DFT results

| formula | symmetry | functional | result |
|---|---|---|---|
| Sc3Fe8Zn | #160 | r2SCAN meta-GGA | net magnetization 1.3 Bohr magnetons per atom |
| MnVF5 | Immm | r²SCAN+U | average Mn Bader charge 1.69 e; average V Bader charge 2.15 e; average F Bader charge -0.77 e |